Crystal & Method & Remark & Result \\
\hline
hydrogenated amorphous silicon nitride (SiN:H) with 20% H & DD-PBE0 on r²SCAN+rVV10 cells & the glass is a bond-switching model & theoretical tail-to-tail band gap 6.19 eV \\
In-Sn-O in the amorphous phase, cation composition In:Sn = 5:1 & DD-RSH-CAM (Thomas-Fermi range) & a learned potential made the glass; not checked against measurements; this method's gaps are too wide, to judge by measurements on In-Ga-Zn oxides; larger cells give narrower gaps & theoretical band gap counting localised tail states as part of the bands 3.22 eV \\
amorphous In2O3 & DD-PBE0 & a learned potential made the glass; larger cells give narrower gaps & theoretical band gap counting localised tail states as part of the bands 2.61 eV \\
In-Sn-O in the amorphous phase, cation composition In:Sn = 9:1 & HISS & a learned potential made the glass; not checked against measurements; larger cells give narrower gaps & theoretical band gap counting localised tail states as part of the bands 2.88 eV \\
In-Zn-O in the amorphous phase, cation composition In:Zn = 1:2 & G0W0 from r²SCAN & a learned potential made the glass; larger cells give narrower gaps; not converged in some cells & theoretical band gap counting localised tail states as part of the bands 2.34 eV \\
a-In-Ga-Zn-O with an In:Ga:Zn atomic ratio of 2:3:1 & HISS & a learned potential made the glass; larger cells give narrower gaps & theoretical band gap counting localised tail states as part of the bands 3.62 eV \\
a-In-Ga-Zn-O with an In:Ga:Zn atomic ratio of 1:3:6 & DD-PBE0 & a learned potential made the glass; larger cells give narrower gaps & theoretical band gap counting localised tail states as part of the bands 3.70 eV \\
amorphous-phase HfSiO$_{4}$ & HSE06 on r²SCAN+rVV10 cells & a learned potential made the glass & theoretical tail-to-tail band gap 5.96 eV \\
amorphous SiBCN with 8% H & DD-PBE0 on r²SCAN+rVV10 cells & the glass is a bond-switching model & theoretical tail-to-tail band gap 4.23 eV \\
amorphous In-Ga-Sn oxide (In:Ga:Sn = 1:1:1) & HISS & a learned potential made the glass; not checked against measurements; larger cells give narrower gaps & theoretical band gap counting localised tail states as part of the bands 3.46 eV \\
amorphous In-Ga-Zn oxide (In:Ga:Zn = 10:1:1) & DFT-HSE06 & a learned potential made the glass; this method's gaps are too narrow, to judge by measurements; larger cells give narrower gaps & theoretical band gap counting localised tail states as part of the bands 2.05 eV \\
amorphous In-Hf oxide (In:Hf = 5:1) & HISS & a learned potential made the glass; not checked against measurements; larger cells give narrower gaps & theoretical band gap counting localised tail states as part of the bands 3.42 eV \\
amorphous Sn-Zn oxide (Sn:Zn = 2:1) & DD-PBE0 & a learned potential made the glass; not checked against measurements; larger cells give narrower gaps & theoretical band gap counting localised tail states as part of the bands 3.02 eV \\
In-Zn-O in the amorphous phase, cation composition In:Zn = 1:1 & DD-RSH-CAM (Thomas-Fermi range) & a learned potential made the glass; this method's gaps are too wide, to judge by measurements; larger cells give narrower gaps & theoretical band gap counting localised tail states as part of the bands 3.46 eV \\
In-Zn-O in the amorphous phase, cation composition In:Zn = 2:1 & HISS & a learned potential made the glass; larger cells give narrower gaps & theoretical band gap counting localised tail states as part of the bands 2.78 eV \\